{"formula": "Fe2CoNi", "sg": "Pmma", "case": "(100) surface, 3.5 Å film", "xc": "WC", "density of states within about 0.2 eV of the Fermi level [states/eV per atom]": 1.429, "spin polarisation near the Fermi level [%]": -70.19, "largest spin moment on one atom [μB]": 2.849}
{"formula": "NiAs2", "sg": "Fm-3m", "case": "(1 1 1) facet, 10.0 Å thick film", "xc": "DFT-PBEsol", "density of states within about 0.2 eV of the Fermi level [states/eV per atom]": 0.433}
{"formula": "NbSb2", "sg": "C2/m", "case": "(0 1 0) facet, 7.2 Å thick film", "xc": "RPBE", "density of states within about 0.2 eV of the Fermi level [states/eV per atom]": 0.616}
{"formula": "TiRuO4", "case": "thin (010)-oriented layer, t_film ≈ 13 Å, surface ∥ parent {110}_tet, Se replacing the outermost O", "xc": "DFT-PBEsol", "density of states within about 0.2 eV of the Fermi level [states/eV per atom]": 0.608, "spin polarisation near the Fermi level [%]": -6.03, "largest spin moment on one atom [μB]": 0.378}
{"formula": "TiSi2-type TiGe2", "xc": "PBE+rVV10L", "density of states within about 0.2 eV of the Fermi level [states/eV per atom]": 0.371}
{"formula": "TiGeSi", "sg": "C2/c", "case": "(010) surface, 8.4 Å film", "xc": "DFT (LDA)", "density of states within about 0.2 eV of the Fermi level [states/eV per atom]": 0.577}
{"formula": "hcp La", "sg": "P6_3/mmc", "case": "(10-10) facet, 6.3 Å thick film", "xc": "DFT-r2SCAN", "density of states within about 0.2 eV of the Fermi level [states/eV per atom]": 1.884}
{"formula": "TaPbSe2", "sg": "P-6m2", "case": "(11-20) facet, 7.0 Å thick film", "xc": "DFT-PBEsol", "remark": "doubtful", "density of states within about 0.2 eV of the Fermi level [states/eV per atom]": 0.396}
{"formula": "pyrite-type NiS2", "sg": "Pa-3", "case": "(001) surface, 5.5 Å film", "xc": "DFT-PBE", "remark": "doubtful", "density of states within about 0.2 eV of the Fermi level [states/eV per atom]": 0.476}
{"formula": "TaNbN2", "sg": "P-6m2", "case": "(11-20) surface, 4.4 Å film", "xc": "DFT (LDA)", "density of states within about 0.2 eV of the Fermi level [states/eV per atom]": 0.900}
{"formula": "TiMoN", "sg": "P3m1", "case": "(11-20) facet, 4.5 Å thick film", "xc": "DFT-r2SCAN", "density of states within about 0.2 eV of the Fermi level [states/eV per atom]": 0.520}
{"formula": "TiCoNi2Al2", "sg": "Amm2", "xc": "DFT-PBEsol", "density of states within about 0.2 eV of the Fermi level [states/eV per atom]": 0.629}
{"formula": "Zr3WRu2Si3", "sg": "Amm2", "case": "(0 1 0) facet, 17.7 Å thick film", "xc": "DFT-PBE", "density of states within about 0.2 eV of the Fermi level [states/eV per atom]": 0.519}
{"formula": "Na6ZnGe2", "sg": "C2/m", "case": "(0 1 0) facet, 5.2 Å thick film", "xc": "DFT-r2SCAN", "density of states within about 0.2 eV of the Fermi level [states/eV per atom]": 0.235}
{"formula": "Mg2Zn", "sg": "C2/c", "case": "(0 0 1) facet, 7.5 Å thick film", "xc": "DFT (LDA)", "density of states within about 0.2 eV of the Fermi level [states/eV per atom]": 0.421}
{"formula": "TaWSi4", "sg": "Cmmm", "case": "(0 1 0) facet, 8.0 Å thick film", "xc": "r2SCAN+SOC", "density of states within about 0.2 eV of the Fermi level [states/eV per atom]": 0.338}
{"formula": "ZrTiSi2", "sg": "Pmn21", "case": "(010) surface, 20.1 Å film", "xc": "DFT-PBE", "density of states within about 0.2 eV of the Fermi level [states/eV per atom]": 0.460}
{"formula": "PaC2", "sg": "I4/mmm", "case": "(0 0 1) facet, 6.1 Å thick film", "xc": "r2SCAN+SOC", "density of states within about 0.2 eV of the Fermi level [states/eV per atom]": 1.307}
{"formula": "Nb2SC", "sg": "Imm2", "case": "(0 1 0) facet, 4.8 Å thick film", "xc": "BLYP", "density of states within about 0.2 eV of the Fermi level [states/eV per atom]": 0.729}
{"formula": "Au", "sg": "I4/mmm", "case": "(1 0 0) facet, 15.2 Å thick film", "xc": "DFT-PBE", "density of states within about 0.2 eV of the Fermi level [states/eV per atom]": 0.311}
{"formula": "K2PdF4", "sg": "I4/mmm", "case": "(0 0 1) facet, 19.2 Å thick film", "xc": "DFT-PBEsol", "remark": "doubtful", "density of states within about 0.2 eV of the Fermi level [states/eV per atom]": 0.234}
{"formula": "TiW", "sg": "Cmmm", "case": "(0 1 0) facet, 6.8 Å thick film", "xc": "DFT-PBEsol", "density of states within about 0.2 eV of the Fermi level [states/eV per atom]": 1.544}
{"formula": "Li2Zn", "sg": "R3m", "case": "(11-20) facet, 7.1 Å thick film", "xc": "PBE+D4", "density of states within about 0.2 eV of the Fermi level [states/eV per atom]": 0.402}
{"formula": "CuO", "sg": "P4_2/mmc", "case": "(1 0 1) facet, 10.1 Å thick film", "xc": "DFT-PBE", "density of states within about 0.2 eV of the Fermi level [states/eV per atom]": 0.580}
{"formula": "LiFeAs", "sg": "P4/nmm", "case": "(1 0 0) facet, 5.7 Å thick film", "xc": "revPBE", "density of states within about 0.2 eV of the Fermi level [states/eV per atom]": 0.783, "spin polarisation near the Fermi level [%]": -23.70, "largest spin moment on one atom [μB]": 2.065}
{"formula": "B20 NiSi", "sg": "P213", "case": "(001) surface, 11.2 Å film", "xc": "DFT-PBE", "density of states within about 0.2 eV of the Fermi level [states/eV per atom]": 0.343}
{"formula": "PdBiSb", "sg": "P-1", "case": "(0 0 1) facet, 19.0 Å thick film", "xc": "WC", "density of states within about 0.2 eV of the Fermi level [states/eV per atom]": 0.514}
{"formula": "CoAl5", "case": "thin (001)-oriented layer, ≈13-Å-thick layer, film plane {111} in the underlying cubic frame", "xc": "DFT (LDA)", "density of states within about 0.2 eV of the Fermi level [states/eV per atom]": 0.536}
{"formula": "NiAs", "case": "thin (10-10)-oriented layer, around 9 Å in thickness", "xc": "r2SCAN+rVV10", "density of states within about 0.2 eV of the Fermi level [states/eV per atom]": 0.663}
{"formula": "TiAl", "sg": "Pmmm", "case": "(110) surface, 9.5 Å film", "xc": "DFT-PBEsol", "density of states within about 0.2 eV of the Fermi level [states/eV per atom]": 1.147}
{"formula": "NiAl", "case": "thin (11-20)-oriented layer, around 8 Å thick, {110} surface in the parent cubic setting, substitutional Ga on the outermost Al sites", "xc": "rev-vdW-DF2", "density of states within about 0.2 eV of the Fermi level [states/eV per atom]": 0.607}
{"formula": "hcp Hf", "sg": "P63/mmc", "case": "(10-10) surface, 8.3 Å film", "xc": "DFT-PBE", "density of states within about 0.2 eV of the Fermi level [states/eV per atom]": 1.325}